{"compound": "RbGeBi", "space_group": "P63mc", "method": "PBEsol", "volume [Å³ per atom]": 35.3}
{"compound": "Ti3SnO8", "space_group": "P2", "method": "r2SCAN", "volume [Å³ per atom]": 10.7}